Simulation summary

When NiRh$_{2}$Pd$_{2}$ (P-3m1) is calculated with r2SCAN meta-GGA, the volume-normalized absorption cross section of a small nanosphere in water (400–700 nm) is 10 μm²/μm³ and the volume-normalized absorption cross section of a small nanosphere in water (700–1350 nm) is 2.8 μm²/μm³.